{"compound": "Ba2ZnH6", "space_group": "P-3m1", "system": "-1.2% biaxial strain in the (0001) plane", "method": "DSH", "theoretical energy band gap [eV]": 3.3}
{"compound": "Al2NP", "space_group": "Pmm2, orthorhombic", "method": "r2SCAN", "mean atomic volume [Å3/atom]": 15}
{"compound": "NaScH4", "space_group": "Cmcm", "method": "optB88-vdW", "enthalpy of formation [eV atom⁻¹]": -0.3}
{"compound": "Ga6NPSb4", "space_group": "Pmm2, orthorhombic", "method": "SOGGA", "enthalpy of formation [eV atom⁻¹]": -0.1}
{"compound": "LiRhIn2", "space_group": "Fm-3m, cubic", "method": "LDA", "mean atomic volume [Å3/atom]": 16}
{"compound": "PdNi2Ge4", "space_group": "R-3m", "system": "+4.5% biaxial strain in the (0001) plane, other dimensions held", "method": "PBEsol", "minimum optical phonon frequency ω_min at the Γ point (imaginary modes negative) [cm^-1]": 53.91}
{"compound": "BaPbF4", "space_group": "P4/mmm", "method": "SevenNet-l3i5 (machine-learned potential)", "mean atomic volume [Å3/atom]": 19}
{"compound": "YCuOS", "space_group": "R-3m, rhombohedral", "method": "PBEsol", "hole eff. mass (directional harmonic avg.) [m_e]": 0.740, "arithmetic mean of the Voigt and Reuss shear moduli [GPa]": 56.33, "E_Hill [GPa]": 147.0, "elastic stiffness coefficient c11 [GPa]": 205.7, "elastic stiffness coefficient c12 [GPa]": 99.07}